Simulation summary

## magnesium cyanamide (MgCN$_2$) in R$\bar{3}$m, +1% axial strain in the [0001] direction
GW (G0W0 from r²SCAN) results
computed smallest valence-to-conduction band gap at the same k-point: 6.790 eV

## copper aluminium diselenide (CuAlSe$_2$) in P$\bar{4}$m2, fixed CuAlS$_2$ cell
HSE06 hybrid DFT results
computed smallest valence-to-conduction band gap at the same k-point: 2.652 eV
experiment: unstrained CuAlSe2 (chalcopyrite, I-42d): band gap = 2.67 eV (298 K)

## AuK$_3$I$_2$ in I4/mmm
HISS+SOC results
computed smallest valence-to-conduction band gap at the same k-point: 3.601 eV
m$_h$* (harmonic average over directions): 4.196 mₑ
shear modulus (VRH average): 5.83 GPa
Young's modulus (Voigt–Reuss–Hill average): 14.89 GPa
C11: 18.59 GPa
C12: 11.73 GPa

## Sn$_2$LaKO$_6$ in Imm2, fixed KLaTi$_2$O$_6$ cell
RS-DDH results
computed smallest valence-to-conduction band gap at the same k-point: 5.608 eV

## LaGeN$_2$F in Cmcm
GW (G0W0 from r²SCAN) results
computed smallest valence-to-conduction band gap at the same k-point: 2.870 eV

## Ga$_2$LiRbS$_4$ in I$\bar{4}$
PBE0 results
computed smallest valence-to-conduction band gap at the same k-point: 4.260 eV

## potassium aurate (KAuO$_2$) in C2/m
mBJ results
computed smallest valence-to-conduction band gap at the same k-point: 2.886 eV

## Pb$_5$SSe$_2$Te$_2$ in R3m
TASK results
computed smallest valence-to-conduction band gap at the same k-point: 1.394 eV